Task: estimate the HSE06 result for LiLa3Ti2O9 (P21/c).
Answer: calculated direct band gap 4.82 eV, bandgap calculated with spin–orbit coupling (SOC) 4.79 eV, crystal density 6.03 g/cm³ and decomposition energy (negative if stable) 12 meV atom⁻¹

Task: estimate the HSE06 result for Cu3In3Se2S4 (P-4m2).
Answer: calculated direct band gap 0.95 eV

Task: estimate the r2SCAN result for monoclinic YZr$_{2}$Pt$_{3}$Sb$_{3}$Te (Cc, no. 9).
Answer: calculated direct band gap 0.88 eV

Q: What does HSE06 give for monoclinic Cu$_{2}$SiTe$_{3}$ (Cc, no. 9)?
A: The calculated direct band gap is 1.00 eV.

Task: estimate the HSE06 result for tetragonal Cu$_{2}$BeSnTe$_{4}$ (I$\bar{4}$, no. 82).
Answer: calculated direct band gap 0.99 eV and bandgap calculated with spin–orbit coupling (SOC) 0.53 eV

Q: What does HSE06 give for monoclinic BeSiO$_{3}$ (Cc, no. 9)?
A: The calculated direct band gap is 7.53 eV.

Q: What does HSE06 give for Cd3(AsO4)2 (P21/c)?
A: The calculated direct band gap is 3.68 eV.

Q: What does HSE06 give for KSmO2 (R-3m) (remark: 4f levels left out)?
A: The calculated direct band gap is 5.41 eV.